First-principles data

the reaction SiH4* → SiH3* + H* on Ru(0001) precovered with 11.8 F per nm², 1.02 nm² cell; harmonic transition-state theory on rev-vdW-DF2 (remark: this method missed its lab check on clean surfaces' barriers; the barrier may be too high, as the path starts above the reactants' lowest state; the layer rearranges into a higher form than its reference, and a lower one may exist; a lower path, on which other bonds change too, may exist; the barrier may be too low, as DFT didn't follow the whole path); lg(k_fwd/s⁻¹) at 200 °C: 3.0; lg(k_fwd/s⁻¹) at 300 °C: 4.8; lg(k_fwd/s⁻¹) at 400 °C: 6.1